cristobalite-like GeSe2 in I-42d, interstitial P
functional: r²SCAN+rVV10
minimum P–Se interatomic distance in charge state +1: 2.20 Å
minimum P–Se interatomic distance in charge state 0: 2.15 Å
minimum P–Se interatomic distance in charge state -1: 2.21 Å